r2SCAN gives Eu2O2Br (C2/m) a mean Bader basin volume V_Bader of Eu of 18.4 Å3, a mean Bader basin volume V_Bader of O of 15.4 Å3 and a mean Bader basin volume V_Bader of Br of 36.2 Å3.
r2SCAN gives Al₄Ga₃CuBa₂ (P4̄m2) a R at λ = 450 nm of 58 %, a R at λ = 550 nm of 56 %, a R at λ = 633 nm of 56 % and a R at λ = 650 nm of 56 %.
r2SCAN+U gives CrMn₇O₁₆ (P2/m) a linear pressure coefficient of Eg of -6.0 meV/GPa, a calculated volumetric deformation potential of the energy gap of 0.68 eV, a logarithmic derivative of the magnetic moment with respect to volume of 0.59 and a K of 112 GPa.
r2SCAN gives SrAu12 (I4/mmm) an interband ε2 at 3 eV of 8.4 and an interband ε2 at 5 eV of 5.2.
r2SCAN+rVV10 predicts that SnBi₄Te₇ (P3̄m1) has a mean Bader basin volume V_Bader of Bi of 27.4 Å3, a mean Bader basin volume V_Bader of Sn of 25.3 Å3 and a mean Bader basin volume V_Bader of Te of 39.8 Å3.
r2SCAN+rVV10 predicts that CdTl₂RbBr₅ (I4/mcm) has a number of electrons in occupied 4p states per Rb atom of 6.0, a mean energy of the filled rubidium 4p states measured from the valence band edge of -9.76 eV, a number of electrons in occupied 6s states per Tl atom of 1.9, a mean energy of the filled thallium 6s states measured from the valence band edge of -3.64 eV, a number of electrons in occupied 6p states per Tl atom of 0.9 and a number of electrons in occupied 4d states per Cd atom of 10.
r2SCAN+U gives TaHfCrO₆ (P4₂nm) a spacing between the uppermost valence band and the next one of like spin of 0.00 eV.
r2SCAN+U shifted to the HSE06 gap gives BaMnTeO6 (P312) a long-wavelength limit of the optical refractive index n∞ of 1.97, an electronic dielectric constant of 3.87, a refractive index at a wavelength of 589 nm of 2.03, a long-wavelength birefringence of 0.102, a refractive-index anisotropy at 589 nm of 0.123 and a constringence of 22.
r2SCAN gives AlIr₃Ca₂ (P6₃/mmc) a partial DOS of Ca 3d states at EF per eV and Ca atom of 0.22, a partial DOS of Ir 5d states at EF per eV and Ir atom of 0.65 and a partial DOS of Al 3p states at EF per eV and Al atom of 0.31.
r2SCAN+U shifted to the HSE06 gap gives KCo₃FeP₃O₁₂ (Pnnm) a refractive index along the a axis at 589 nm of 1.72, a nb(589 nm) of 1.70 and a refractive index at 589 nm for light polarized along c of 1.72.
r2SCAN gives Co4Rh (I4/m) a number of electrons in occupied 3d states per Co atom of 7.7, a Co 3d-band center vs. EF (occupied states) of -2.94 eV, a number of electrons in occupied 4d states per Rh atom of 8.4 and a Rh 4d-band center vs. EF (occupied states) of -3.33 eV.
r2SCAN gives La8PtAg2 (C2/m) a stiffness coefficient c44 of 20.9 GPa, a stiffness coefficient c55 of 13.4 GPa, a stiffness coefficient c66 of 16.1 GPa, a stiffness coefficient c15 of 0.4 GPa, a stiffness coefficient c25 of 2.3 GPa and a stiffness coefficient c35 of -6.1 GPa.